Calculated properties

## amorphous InGaZnO4 (cooled at 270 K/ps), Ga atom (neighbours O at 1.81, 1.83, 1.89 and 1.93 Å; H at 2.04 Å; nearest metal Zn at 3.13 Å; 2.04 Å from the defect) at interstitial H (charge 0; as H on metal; nearest metals Zn at 1.8 Å, Ga at 2.0 Å, Zn at 2.7 Å, In at 3.1 Å and Ga at 3.1 Å)
HSE06 on r2SCAN geometries results
remark: a learned potential made the glass; the structure isn't a minimum in HSE06; this method's Ga and In couplings were 30 to 70% too small in two measured radicals; the isotropic part lacks core polarization; this form is never the stable one in HSE06
isotropic ⁶⁹Ga hyperfine coupling: -156 MHz
principal ⁶⁹Ga hyperfine value (smallest in size): -145 MHz
principal ⁶⁹Ga hyperfine value (middle in size): -158 MHz
principal ⁶⁹Ga hyperfine value (largest in size): -164 MHz

## a-Ga2O3, Ga atom (neighbours O at 1.86, 1.93, 1.93 and 1.99 Å; nearest metal Ga at 2.90 Å; 1.85 Å from the defect) at an O vacancy (charge +1; the missing O was bonded to 3 Ga; nearest metals Ga at 1.8 Å, Ga at 1.8 Å, Ga at 2.8 Å, Ga at 3.1 Å and Ga at 3.6 Å)
HSE06 on r2SCAN geometries results
remark: not checked against measurements; a learned potential made the glass; this method's Ga and In couplings were 30 to 70% too small in two measured radicals; the isotropic part lacks core polarization; this form is never the stable one in HSE06
isotropic ⁶⁹Ga hyperfine coupling: 848 MHz
principal ⁶⁹Ga hyperfine value (smallest in size): 814 MHz
principal ⁶⁹Ga hyperfine value (middle in size): 816 MHz
principal ⁶⁹Ga hyperfine value (largest in size): 914 MHz

## a-InGaZnO (In:Ga:Zn = 1:3:2), Ga atom (neighbours O at 1.82, 1.89, 1.89 and 1.91 Å; nearest metal Zn at 2.76 Å; 2.76 Å from the defect) at interstitial H (charge 0; as H on metal; nearest metals Zn at 1.7 Å, Ga at 2.8 Å, Ga at 2.8 Å, Zn at 3.0 Å and Zn at 3.1 Å)
HSE06 on r2SCAN geometries results
remark: a learned potential made the glass; the structure isn't a minimum in HSE06; this method's Ga and In couplings were 30 to 70% too small in two measured radicals; the isotropic part lacks core polarization; this form is never the stable one in HSE06
isotropic ⁶⁹Ga hyperfine coupling: -16.6 MHz
principal ⁶⁹Ga hyperfine value (smallest in size): -16.2 MHz
principal ⁶⁹Ga hyperfine value (middle in size): -16.6 MHz
principal ⁶⁹Ga hyperfine value (largest in size): -16.9 MHz

## a-Ga-Zn-O (cation ratio Ga:Zn = 1:1), Ga atom (neighbours O at 1.80, 1.84 and 1.86 Å; nearest metal Zn at 2.84 Å; 2.02 Å from the defect) with the most spin in its sphere at an O vacancy (charge +1; the missing O was bonded to 2 Ga and 2 Zn; nearest metals Zn at 1.9 Å, Ga at 2.0 Å, Ga at 2.5 Å, Zn at 2.6 Å and Zn at 3.1 Å)
HSE06 on r2SCAN geometries results
remark: not checked against measurements; a learned potential made the glass; this method's Ga and In couplings were 30 to 70% too small in two measured radicals; the isotropic part lacks core polarization; this form is never the stable one in HSE06
isotropic ⁶⁹Ga hyperfine coupling: 836 MHz
principal ⁶⁹Ga hyperfine value (smallest in size): 780 MHz
principal ⁶⁹Ga hyperfine value (middle in size): 787 MHz
principal ⁶⁹Ga hyperfine value (largest in size): 942 MHz